DFT results

crystal & space group & case & method & remark & result \\
\hline
ZB indium phosphide & - & I substituting for P & r2SCAN+rVV10 with HSE06 band edges + a hydrogenic model with r2SCAN's band mass & - & transition level above valence band (+2/+1) 1.38 eV; transition level below conduction band (+2/+1) 0.03 eV; transition level above valence band (+1/0) 1.41 eV; transition level below conduction band (+1/0) 0.01 eV \\
HfO2 (hafnium oxide) & Pca21 & Ti substituting for Hf, total spin moment of 2 μB in the +2 charge state and 1 μB in the +1 charge state & HISS & the same atoms are lower as another defect; such values missed their lab check & relaxation energy (charge +2, from the geometry of charge +1) 1.44 eV; Huang Rhys factor (charge +2, from the geometry of charge +1) 45; effective phonon energy (charge +2, along the +2/+1 configuration coordinate) 28 meV; relaxation energy (charge +1, from the geometry of charge +2) 1.47 eV; Huang Rhys factor (charge +1, from the geometry of charge +2) 45; effective phonon energy (charge +1, along the +2/+1 configuration coordinate) 29 meV \\
thermal ALD of RuSi on Ru/Si-terminated CsCl-type RuSi(110) from Ru(C6H6)(chd), then SiH2I2 & - & doses: 10 Pa for 2 s then 100 Pa for 10 s, with 5 s purges, chd: 1,3-cyclohexadiene & a mean-field microkinetic model on r2SCAN+rVV10//rev-vdW-DF2 (worse than guessing on published processes) & this model missed its lab check; growth from the precursor alone may be false; the model has no sink for the precursor's carbon, so any that stays limits growth; some by-products' volatility is assumed; no growth of RuSi, with solid SiC favoured; that may be false, as this functional puts deposition too far uphill & net Ru growth per cycle (100 °C) 0.00 atoms/nm²; net Si growth per cycle (100 °C) 0.00 atoms/nm²; net Ru growth per cycle (200 °C) 0.00 atoms/nm²; net Si growth per cycle (200 °C) 0.00 atoms/nm² \\
clean amorphous InGaZnO4 & - & surface In atom (bonded to 4 O, and to Cl of the adsorbate; 1.1 Å below the adsorbate-free surface's top heavy atom) beside intact adsorbed GaCl3, surface concentration Γ = 0.86 nm⁻² & r2SCAN ΔSCF on r2SCAN+rVV10 geometries & its lab check passed, but had no case like this; one small patch, and a learned potential made the glass; partly dissociated, with a bond stretched by over 18% & core-level In 3d5/2 binding-energy shift (relative to the substrate's own line) 0.09 eV; initial-state part of the In 3d5/2 shift (relative to the substrate's own line) -0.03 eV; final-state (screening) part of the In 3d5/2 shift (relative to the substrate's own line) 0.12 eV \\
gaseous Sn(NCO)4 & - & name: tetrakis(isocyanato)tin & ωB97X-D3(BJ) & - & zero-point energy 1.463 eV \\
reaction intermediate of TiCl4 + Al(CH3)3 → Ti(CH3)Cl3 + Al(CH3)2Cl (ligand exchange, gas phase) & - & singlet state, old and new bonds both present & ωB97M-V//ωB97X-D3(BJ) & not checked against measurements & enthalpy at 298 K relative to the separated reactants -28.5 kJ/mol \\
clean (0001) surface of ruthenium & - & reaction Hf(NMe2)4 → C8H23HfN4* + H* (by C-H scission; Hf(NMe2)4 = tetrakis(dimethylamido)hafnium) at a full inhibitor layer of acetic acid (bound by AcOH → C2H3O2* + ½ H2; 7.6 per nm²), less one molecule per cell,, in-plane cell area 1.57 nm² & optB88-vdW//r2SCAN+rVV10 & not checked against measurements; a product has no bond to the surface, and might desorb & reaction energy (from the separated reactants to the adsorbed products) 0.09 eV \\
the reaction Al(CH3)I* → Al(CH3)* + I* on Mo(321) & - & - & harmonic transition-state theory on rev-vdW-DF2 & this method missed its lab check on barriers; no saddle, as the path falls straight to the products; a reactant or product has no intact minimum & log10 of the backward rate constant in s⁻¹ (300 °C, per site at unit coverages) 11.8 \\
Ir(EtCp) adsorbed on Ir(211) & - & - & RPBE//rev-vdW-DF2 & the same calculation in rev-vdW-DF2 missed its lab check & formation energy (against Ir(s), CH4(g) and H2(g)) 6.92 eV \\
β-gallium oxide & C2/m & Y substituting for Ga, oct. Ga site, uncharged, defect conc. 1E20/cm³ & PBEsol (partly with r2SCAN force constants) + T-matrix and Boltzmann transport & the same calculation in r2SCAN missed its lab check; the longest shear waves are probably too slow & mean phonon-defect scattering rate from the mass change alone (1 THz) 0.0073 ns⁻¹ \\
gas-phase reaction MgCp(NHMe) → MgCp + NHMe & - & - & PBE0-D3(BJ) & - & Mg-N distance to the leaving ligand in the reactant 1.892 Å; total Wiberg-Mayer bond order to the leaving ligand 0.45; relaxed force constant of the bond that breaks 265 N/m; Bader charge on the leaving ligand in the reactant -0.84 e; electronic dissociation energy to unrelaxed fragments 301 kJ/mol \\
a-TiO2 with a surface OH coverage of 4.1 per nm² & - & reaction O-[C6H11]* + MoCl5 → O-MoCl4* + [C6H11]Cl at a full inhibitor layer of 3-hexyne (bound by hexyne + H* → C6H11*; 2.7 per nm²), less one molecule per cell,, 1.46 nm² periodic slab, gas held at 10 Pa & transition-state theory on optB88-vdW//r2SCAN+rVV10 & not checked against measurements; an unconfirmed saddle; one patch of a glass that a learned potential made; the separated products may be too high; with estimated vibrations & log10 of the net rate per site in s⁻¹, ignoring competing reactions (250 °C) -2.5; log10 of the net rate per site in s⁻¹, ignoring competing reactions (400 °C) -2.0; log10 of the net rate per site in s⁻¹, ignoring competing reactions (550 °C) -1.9 \\
transition state of the gas-phase abstraction reaction between WO2Cl2 and SiH3 to give WO2Cl and SiH3Cl & - & reaction path with 2S+1 = 2 & ωB97X-D3(BJ) & - & magnitude of the imaginary frequency 156 cm-1; W-Si distance (additional bond between the two reactants) 2.78 Å; W-Si Mayer bond order (additional bond between the two reactants) 0.42; total Hirshfeld charge on the first reactant's atoms -0.19 e; net spin population on the first reactant's atoms 0.76 \\
the gas-phase dissociative ionization e⁻ + SiCl3(NH3) → SiCl3 + NH3⁺ + 2 e⁻ & - & - & PBE0-D3(BJ)//ωB97X-D3(BJ) & not checked against measurements & thermochemical threshold energy at 0 K 10.37 eV \\
gaseous AlBrI⁺ & - & cation of: bromoiodoaluminium & ωB97M-V//ωB97X-D3(BJ) & - & ground-state spin multiplicity 1 \\
180° ferroelectric domain wall lying in the (11-20) plane of wurtzite GaN & - & armchair inversion domain boundary, +4% biaxial strain perpendicular to the c axis & PBEsol & not checked against measurements & wall energy 286 mJ/m²; barrier for the whole wall to move one step 229.5 mJ/m²; change in polarization across the wall 240.2 μC/cm² \\
free pair of neutral vanadium and iodine atoms & - & lowest-energy state found, classical scattering from the repulsive branch, V incident on I at rest, as a function of laboratory energy & scalar-relativistic r2SCAN & not checked against measurements & nuclear stopping cross section (at 140 eV) 272 eV Å²; nuclear stopping cross section (at 420 eV) 499 eV Å²; nuclear stopping cross section (at 1401 eV) 852 eV Å²; nuclear stopping cross section (at 4204 eV) 1320 eV Å² \\
SiHOC(CH3)(CHC(CH3)(O)) adsorbed on Co/Si-terminated CoSi2(110) & - & - & optB88-vdW//rev-vdW-DF2 & the same calculation in rev-vdW-DF2 missed its lab check & formation energy (against CH4(g), H2O(g), SiH4(g) and H2(g)) 2.93 eV \\
glassy In2O3 & - & O atom (bonded to 4 In; to 3 In without the defect; 3.98 Å from the defect) at interstitial H (charge -1; as a hydroxyl; nearest metals In at 2.6 Å, In at 2.6 Å, In at 2.8 Å, In at 2.9 Å and In at 3.0 Å) & HSE06 on r2SCAN geometries & such values missed their lab check; a learned potential made the glass; it may ionize in a larger cell; metals trap two of the electrons, and in HSE06 such forms are almost never as stable as charge +1; includes a lasting rearrangement of the glass & quadrupole coupling C_Q of ¹⁷O -3.15 MHz \\
amorphous SiO2 & - & one NO molecule, at one cell's lowest site, centred 2.96 Å from the nearest atom of the undisturbed glass, closest contact N to O 2.77 Å & rev-vdW-DF2 on r2SCAN+rVV10 geometries & not checked against measurements; a learned potential made the glass; the search can miss sites where the gas takes an electron or reacts & solution energy (from the free gas, negative if bound) -0.28 eV \\
gas-phase reaction ZnH(OiPr) → ZnH(OH) + propene & - & - & transition-state theory on CCSD(T)//PBE0-D3(BJ) & not checked against measurements & log10 of the high-pressure rate constant in s⁻¹ (200 °C) -14.9; log10 of the high-pressure rate constant in s⁻¹ (300 °C) -9.8; log10 of the high-pressure rate constant in s⁻¹ (400 °C) -6.2 \\
gaseous SiF(NMe2)3 & - & name: tris(dimethylamino)fluorosilane & ωB97M-V without VV10//ωB97X-D3(BJ) & - & dipole moment 1.90 D \\
Rh_Pd substitutional impurity in unsupported 2D penta-PdS2 & - & - & HSE06 & a hybrid suits the metal reservoir poorly; a lower bound, as the guest's own compounds aren't counted; not checked against measurements & formation energy when neutral (S-rich, with Rh from fcc Rh) -0.93 eV; formation energy when neutral (Pd-rich, with Rh from fcc Rh) 0.35 eV \\
bare NiAl(110) & - & O atom (bonded to H and C, and to Al of the surface; donating an H bond to O) of intact adsorbed hexafluoroacetylacetone (enol), coverage 1.08 per nm² & RPBE ΔSCF on r2SCAN+rVV10 geometries & its lab check passed, but had no case like this & core-level O 1s binding energy (from the Fermi level, calibrated to one measured line) 533.13 eV \\